Computed values

| Formula | Space group | Case | Method | Calculated bandgap [eV] | observed |
|---|---|---|---|---|---|
| Mg6SSe5 | P-62m, no. 189 | - | HSE06 | 3.5 | - |
| Ag2Al2Se3Te | C2 | -1% biaxial strain in the (001) plane | optB86b-vdW | 1.2 | - |
| Cu2InGaS4 | I-4 | on the lattice of Cu2InGaSe4 | HISS | 1.7 | - |
| N2Te | Fd-3m, no. 227 | - | r2SCAN | 0.0 | - |
| AsMgO3 | R-3, no. 148 | - | r²SCAN+D4 | 2.4 | - |
| Al2As3In3Sb2 | R3m, no. 160 | - | PBE0 | 0.7 | - |
| tungsten trioxide | P-421m, no. 113 | -0.75% biaxial strain in the (100) plane | HSE06 | 2.7 | unstrained WO3 (P21/c): band gap = 2.7 eV (indirect) |
| CuSn2 | Fm-3m | - | M06-SX | 0.0 | - |